First-principles data

Within r2SCAN+SOC, a neutral Hf vacancy defect in C1 Hf1 S1 Zr1 (P6_3mc) (periodic cell with 32 atoms) is found to have an electronic density of states near the Fermi level (within about 0.4 eV) of 0.241 states/eV per atom.
Within DFT (PBEsol), Cu1 Ir1 Mg2 O6 (R3) is found to have an electronic density of states near the Fermi level (within about 0.4 eV) of 0.583 states/eV per atom.
Within hybrid DFT (HSE06), Ca1 La4 Se5 (I4/m) is found to have an electronic density of states near the Fermi level (within about 0.4 eV) of 0.391 states/eV per atom.
Within DFT (r2SCAN), HfNb2Zr3GeSi2 (Amm2) is found to have an electronic density of states near the Fermi level (within about 0.4 eV) of 0.454 states/eV per atom.
Within TPSS, a substitutional C impurity at the B site in B4 Ir4 Rh1 Y2 (Fmmm) (25% C doping) (remark: doubtful: the average over energy may be far from the value at the Fermi level itself, and can even change the other way) is found to have an electronic density of states near the Fermi level (within about 0.4 eV) of 0.341 states/eV per atom.
As1 Ge1 Ni1 Zr1 (P4/nmm) was studied in DFT (PBEsol), where its electronic density of states near the Fermi level (within about 0.4 eV) equals 0.627 states/eV per atom.
Within HISS, a substitutional Sb impurity at the Sn site (next to 11 Ag and 1 Sn) in Ag8 Sn3 (C2/m) (site fraction 1/9) is found to have an electronic density of states near the Fermi level (within about 0.4 eV) of 0.244 states/eV per atom.
Within DFT (PBEsol), Mg3VRh4 (R-3m) is found to have an electronic density of states near the Fermi level (within about 0.4 eV) of 0.469 states/eV per atom.
ordered MgHf0.25Zr0.75RhGa (P-43m) was studied in DFT (r2SCAN), where its electronic density of states near the Fermi level (within about 0.4 eV) equals 0.417 states/eV per atom and its ΔE_mix vs. F-43m MgHfRhGa and F-43m MgZrRhGa equals -0.585 meV atom⁻¹.
Within r2SCAN+D3(BJ)-ATM, a neutral O vacancy defect in Cu6 O8 Y1 (Fm-3m) (periodic cell with 60 atoms) is found to have an electronic density of states near the Fermi level (within about 0.4 eV) of 0.438 states/eV per atom.
A neutral Sc-on-Co antisite defect in Co1 Ru1 Sc4 (I422) (periodic cell with 24 atoms) was studied in r2SCAN+rVV10, where its electronic density of states near the Fermi level (within about 0.4 eV) equals 1.006 states/eV per atom.
Cu2 Hf1 (I4/mmm) was studied in DFT (r2SCAN), where its electronic density of states near the Fermi level (within about 0.4 eV) equals 0.405 states/eV per atom.
Within DFT (PBEsol), a substitutional Te impurity at the Ni site (site 1 of 2) in Ca1 Ni4 O8 (R-3m) (site fraction 1/8) is found to have an electronic density of states near the Fermi level (within about 0.4 eV) of 0.422 states/eV per atom, a DOS spin polarization near EF of 36.02 %, a net spin magnetic moment per cell of 5.764 Bohr magnetons and a largest local magnetic moment (spin contribution) of 1.514 Bohr magnetons.
Within AM05, Al7 Ba3 Mg2 (R-3m) is found to have an electronic density of states near the Fermi level (within about 0.4 eV) of 0.469 states/eV per atom.
A substitutional Rh impurity at the Co site in filled skutterudite Co4SnSb12 (site fraction 1/8) was studied in DFT (PBEsol), where its electronic density of states near the Fermi level (within about 0.4 eV) equals 0.354 states/eV per atom.
Sn substituting for Si in V3Mn4Si (R-3m) (1 in 4) was studied in DFT (PBEsol), where its electronic density of states near the Fermi level (within about 0.4 eV) equals 0.627 states/eV per atom, its DOS spin polarization near EF equals -28.76 %, its net spin magnetic moment per cell equals 3.792 Bohr magnetons and its largest local magnetic moment (spin contribution) equals 0.568 Bohr magnetons.